## Hf2Pt2GaSb (I-42d)
r²SCAN shifted to the HSE06 gap results
ordinary index n<sub>o</sub> at 589 nm (E ⊥ c): 5.07
refractive index n in the crystallographic c direction at λ = 589 nm: 5.08

## V<sub>7</sub>TiO<sub>12</sub> (P1)
r²SCAN+U results
m*<sub>h</sub>,b: 0.96 m0

## SnZr<sub>6</sub>O<sub>2</sub>F<sub>22</sub> (P6<sub>3</sub>mc)
DFT-r2SCAN results
mean Bader charge on zirconium atoms: 2.89 e
mean Bader charge on tin atoms: 1.71 e
mean Bader charge on oxygen atoms: -1.26 e
mean Bader charge on fluorine atoms: -0.75 e

## Bi<sub>2</sub>Zr<sub>3</sub>HfP<sub>2</sub> (P3m1)
DFT-r2SCAN results
ρλ product along the least favorable axis: 56.0 ×10⁻¹⁶ Ω m²

## V<sub>2</sub>TiMnO<sub>6</sub> (P1)
r²SCAN+U results
heat of formation: -2.7 eV/atom

## Ca3Au5Ga6 (Pmmn)
DFT-r2SCAN results
volume per atom: 20 Å^3/atom

## Pt<sub>4</sub>PdSb (P-1)
DFT-r2SCAN results
heat of formation: -0.1 eV/atom

## Ga<sub>4</sub>Ag<sub>2</sub>Sr<sub>3</sub> (C2/m)
DFT-r2SCAN results
Re ε<sub>r</sub> at 633 nm wavelength: -10
imaginary part of the dielectric function at 633 nm: 13

## ScDySb (P4/nmm)
r²SCAN+rVV10 results
Dy 5d partial density of states at the Fermi level per eV per Dy atom: 0.79
Sc 3d partial density of states at the Fermi level per eV per Sc atom: 0.86
Sb 5s partial density of states at the Fermi level per eV per Sb atom: 0.006
Sb 5p partial density of states at the Fermi level per eV per Sb atom: 0.087

## ZrFeSr<sub>2</sub>O<sub>6</sub> (P4/mmm)
r²SCAN+U results
spectral width of the hyperbolic regime: 0.03 eV
interband ε<sub>2</sub> averaged over 800–2500 nm: 1.7

## Cd<sub>3</sub>Rb<sub>2</sub>Br<sub>8</sub> (C2/m)
r²SCAN + spin-orbit coupling results
spin splitting ΔE<sub>VB</sub>: 0.00 meV
valence-band spin-splitting constant: 0.00 eV Å
CB spin splitting: 0.00 meV
conduction-band spin-splitting coefficient α: 0.00 eV Å

## Y<sub>3</sub>Sr<sub>2</sub>Te<sub>6</sub> (C2/m)
r²SCAN+rVV10 results
DOS at the Fermi level (SOC included): 0.29 per eV per atom

## Ca3Mg4Si4 (Immm)
DFT-r2SCAN results
3p orbital population per Si atom (occupied states): 4.3
DOS-weighted average of E − E<sub>F</sub> over occupied Si 3p states: -2.49 eV

## CaBiSc2O6 (R3)
DFT-r2SCAN results
electron effective mass in the ab plane: 4.7 m0

## AgCu7F12 (R-3)
r²SCAN+U results
computed E<sub>gap</sub>: 0.0 eV

## Rh<sub>2</sub>CoTe<sub>4</sub> (C2/m)
DFT-r2SCAN results
V<sub>zz</sub>(Co): -3.33 ×10²¹ V/m²
EFG asymmetry (Co): 0.83
Co quadrupolar coupling constant C<sub>Q</sub> (absolute value): 33.8 MHz
highest Co NQR frequency: 6.70 MHz
V<sub>zz</sub>(Rh): 2.37 ×10²¹ V/m²
EFG asymmetry (Rh): 0.89